Calculations on the reaction C2* → 2 C* on Mo/Si-terminated tetragonal MoSi2(110) with RPBE//rev-vdW-DF2 (remark: not checked against measurements) yield a reaction energy (each species adsorbed separately) of -0.15 eV.